r²SCAN gives the (10-10) hexagonal Co3Si surface in P63/mmc, no. 194 a surface energy of 1.77 J/m².
r²SCAN gives the (110) cubic Zr3Cu3C surface in Fd-3m, no. 227 a surface energy of 2.04 J/m².
r²SCAN predicts that the (310) half-Heusler YPdSb surface has a surface energy of 1.24 J/m².
r²SCAN predicts that the (210) double perovskite Ba2CaTeO6 surface has a surface energy of 1.27 J/m².
r²SCAN+rVV10 gives the (11-1) surface of RuSi4P4 in P1 a surface energy of 1.56 J/m².
r²SCAN predicts that the (201) tetragonal BaAu3Sb surface in P4/nmm, no. 129 has a surface energy of 0.45 J/m².
r²SCAN gives the (130) surface of SrCo4B4 in P42/n a surface energy of 1.67 J/m².
r²SCAN+rVV10 gives the (010) orthorhombic Sn3Se4 surface in Cmmm, no. 65 a surface energy of 0.28 J/m².
r²SCAN gives the (110) surface of Ti2Si2O7 in C2/m a surface energy of 0.75 J/m².
r²SCAN+rVV10 predicts that the (10-11) hexagonal cesium magnesium iodide surface in P63/mmc, no. 194 has a surface energy of 0.23 J/m².
r²SCAN gives the (111) beta-yttrium disilicate surface a surface energy of 1.34 J/m².
r²SCAN gives the (11-23) hexagonal ScPd2B surface in P6222, no. 180 a surface energy of 1.91 J/m².
r²SCAN gives the (201) tetragonal Ra4Ta4O11 surface in P4/mmm, no. 123 a surface energy of 1.20 J/m².
r²SCAN predicts that the (20-21) hexagonal Ti2Mn3Ge surface in P63/mmc, no. 194 has a surface energy of 1.87 J/m².
r²SCAN predicts that the (113) orthorhombic BaCu5As3 surface in Cmcm, no. 63 has a surface energy of 0.72 J/m².
r²SCAN gives the (10-12) hexagonal Sc2Fe3Al surface in P63/mmc, no. 194 a surface energy of 1.85 J/m².
r²SCAN predicts that the (-111) triclinic Ca3LaCr2Ti2O12 surface in P1, no. 1 has a surface energy of 1.29 J/m².
r²SCAN gives the (210) zinc blende indium phosphide surface a surface energy of 0.93 J/m². As measured, InP (F-43m) has a surface energy of 0.86 J/m² (single crystal, (110) face, indentation bend fracture).
r²SCAN gives the (001) tetragonal TaNi9Sb2 surface in P4/mmm, no. 123 a surface energy of 1.48 J/m².
r²SCAN gives the (110) tau-manganese aluminum surface in P4/mmm, no. 123 a surface energy of 1.79 J/m².
r²SCAN+rVV10 predicts that the (110) face of roquesite (copper indium sulfide) has a surface energy of 0.66 J/m².
r²SCAN+rVV10 predicts that the (001) face of kolbeckite (ScPO4·2H2O) has a surface energy of 0.55 J/m².
r²SCAN predicts that the (010) orthorhombic CaAu surface in Cmcm, no. 63 has a surface energy of 0.62 J/m².
r²SCAN predicts that the (111) tetragonal NdCdIn2 surface in P4/mmm, no. 123 has a surface energy of 0.95 J/m².